Simulation summary

Crystal & Symmetry & System & Functional & Remark & Result \\
\hline
WMoSe$_{2}$S$_{2}$ & P$\bar{6}$m2, No. 187 & (2+2) SL & GLLB-SC & doubtful & m$_{e}$* 0.52 m_0 \\
NbMoTiVSi$_{4}$ & Pmm2, No. 25 & (1+1) SL & PBEsol & - & density 5.770 g/cm^3; mean nearest-neighbor separation 2.556 Å; a 3.090 Å; lattice parameter b 7.856 Å; c-axis lattice parameter 4.742 Å; average distance between Nb and its 10 nearest neighbours 2.715 Å \\